1. LaIn3I6 [P21/c], (11-1) surface: r2SCAN+rVV10 surface formation energy 0.19 J/m2
2. Sc2SnO2 (scandium tin oxide) [I4/mmm]: r2SCAN+rVV10 V/N 16.9 Å³/atom
3. geversite (PtSb2): HSE06 with spin-orbit coupling calculated band gap 0.10 eV; vs measured: band gap 0.11 eV (pyrite, little temperature dependence up to room temperature)
4. Ni6GaSi [P4/mmm]: r²SCAN modulus of rigidity 109 GPa, E-modulus 280 GPa
5. Ta3GaC (tantalum gallium carbide) [Cmcm], temperature: 1600: PET-MAD, by classical dynamics at 300 K linear thermal expansion coefficient at 300 K from molecular dynamics with a universal interatomic potential 7.2 10⁻⁶/K
6. Tl2CdGeTe4 [I-42m], (310) surface: r²SCAN surface formation energy 0.23 J/m2
7. RbTaI6 (rubidium tantalum iodide) [R-3]: r2SCAN+rVV10 modulus of rigidity 7 GPa, E-modulus 17 GPa
8. YCuTe2 [P2/m]: the study of doping limits (r2SCAN+rVV10, against HSE06's band edges) n-type dopability limit below the conduction-band minimum (CBM) 0.44 eV, p-type doping limit relative to the valence band maximum -0.34 eV, lower of the n-type and p-type doping limits -0.34 eV
9. AgIn3Sb2Te2 [P-4m2], hydrogen interstitial: r2SCAN+rVV10, against HSE06's band edges ΔE_form(H_i, q = +1) at the VBM 1.26 eV
10. IrCu3 [Pnma]: r²SCAN modulus of rigidity 70 GPa, E-modulus 188 GPa
11. SrHfN2 (strontium hafnium nitride) [P4/nmm]: r²SCAN formation enthalpy -1.62 eV atom⁻¹
12. Cs2SeS [P31m]: r²SCAN ρ 3.67 g/cc, E_coh per atom 2.84 eV atom⁻¹
13. Ca-Rh-Bi compound CaRhBi2 [P4/nmm]: r2SCAN+rVV10 V/N 25.3 Å³/atom
14. Sr4Ca3Co4Ge(PO4)8 [P1]: r2SCAN+U V/N 12.5 Å³/atom
15. Lu8Y7MoO18(O2)7 [Cm], (110) surface: r²SCAN (remark: may be polar) surface formation energy 0.96 J/m2
16. CuHg2Te3 (copper mercury telluride) [Imm2]: r²SCAN V/N 31.3 Å³/atom